Calculated properties

hybrid DFT (HSE06) predicts that Si4C3Ge in Pmm2, no. 25 (remark: without LO-TO splitting) has a highest phonon wavenumber at q = 0 (without LO–TO splitting) of 800 1/cm.
PET-OMat-S (machine-learned potential) gives SrTbZn2Ga2 in P-3m1, no. 164 (remark: without LO-TO splitting) a highest phonon wavenumber at q = 0 (without LO–TO splitting) of 189 1/cm.
hybrid DFT (HSE06) predicts that RuPt2AgAl2 in P-4m2 (remark: without LO-TO splitting) has a highest phonon wavenumber at q = 0 (without LO–TO splitting) of 327 1/cm.
hybrid DFT (HSE06) gives ZrNi2Cu3 in P6/mmm, no. 191 (remark: without LO-TO splitting) a highest phonon wavenumber at q = 0 (without LO–TO splitting) of 354 1/cm.
CHGNet 0.3.0 (machine-learned potential) gives Si3C in Imm2, no. 44 (-4.5% biaxial strain in the (001) plane, other dimensions held) (remark: without LO-TO splitting) a highest phonon wavenumber at q = 0 (without LO–TO splitting) of 872 1/cm.
SevenNet-0+D3(BJ) (machine-learned potential) predicts that Na3InP2O8 in C2/m, no. 12 (remark: without LO-TO splitting) has a highest phonon wavenumber at q = 0 (without LO–TO splitting) of 1125 1/cm.
DFT (PBEsol) predicts that Ga2SbB2P5 in Cm, no. 8 (remark: without LO-TO splitting) has a highest phonon wavenumber at q = 0 (without LO–TO splitting) of 742 1/cm.
DFT (PBEsol) predicts that Ca4Au2BiP in P2/m, no. 10 (remark: without LO-TO splitting) has a highest phonon wavenumber at q = 0 (without LO–TO splitting) of 228 1/cm.
DFT (r2SCAN) gives MgY2ScP in P4/mmm (remark: without LO-TO splitting) a highest phonon wavenumber at q = 0 (without LO–TO splitting) of 454 1/cm.
DFT (PBEsol) gives YScO4 in Cm, no. 8 (remark: without LO-TO splitting) a highest phonon wavenumber at q = 0 (without LO–TO splitting) of 903 1/cm.
hybrid DFT (HSE06) predicts that TaCu5Al4 in P4/mmm, no. 123 (remark: without LO-TO splitting) has a highest phonon wavenumber at q = 0 (without LO–TO splitting) of 296 1/cm.
DFT (PBEsol) gives MgPb2Ge2S5 in R3m, no. 160 (on the lattice of MgPb2Sn2S5) (remark: without LO-TO splitting) a highest phonon wavenumber at q = 0 (without LO–TO splitting) of 268 1/cm.
hybrid DFT (HSE06) predicts that calcium indium oxide in Fd-3m, no. 227 (-3.6% biaxial strain in the (001) plane, other dimensions held) (remark: without LO-TO splitting) has a highest phonon wavenumber at q = 0 (without LO–TO splitting) of 661 1/cm.
DFT (PBEsol) predicts that CaYPdAg in F-43m, no. 216 (remark: without LO-TO splitting) has a highest phonon wavenumber at q = 0 (without LO–TO splitting) of 204 1/cm.
DFT-LDA predicts that V2Sn in I4/mmm, no. 139 (at 6 GPa) (remark: without LO-TO splitting) has a highest phonon wavenumber at q = 0 (without LO–TO splitting) of 304 1/cm.
GFN1-xTB (tight binding) gives NbMoS3Se in P3m1, no. 156 (-0.75% uniaxial strain along [11-20]) (remark: doubtful: it relaxed to a cell whose proportions differ from the given one's by over 8%; without LO-TO splitting) a highest phonon wavenumber at q = 0 (without LO–TO splitting) of 366 1/cm.